Simulation summary

Within rev-vdW-DF2, the reaction SiHC(CH3)(NCH3)2* → Me-amd* + SiH* on Ni/Si-terminated NiSi(010) (axes b < a < c) (Me-amd: N,N'-dimethylacetamidinate) is found to have a TS C···Si distance (bond cleavage) of 2.46 angstrom, a ν_imag of the transition state (magnitude, slab frozen) of 223 cm^-1, a Q_ads^TS (Bader, net) of -0.95 e and a ΔZPE‡ (forward) of -0.02 eV.

Within rev-vdW-DF2, SiCl2CH3* → CH3* + SiCl2* on Co/Si-terminated CoSi2(110) is found to have a TS C···Si distance (bond cleavage) of 2.25 angstrom, a ν_imag of the transition state (magnitude, slab frozen) of 210 cm^-1, a Q_ads^TS (Bader, net) of -0.28 e and a ΔZPE‡ (forward) of -0.03 eV.